Calculated properties

Q: What does r²SCAN give for Ca2Ru4Ge2AsP in Amm2?
A: The DOS within ~0.4 eV of E_F is 0.437 states/eV per atom, the maximum zone-centre vibrational frequency of the computational cell is 380.4 1/cm and the mixing energy relative to CaRu2GeAs and CaRu2GeP in the I4mm structure is 0.038 meV/atom.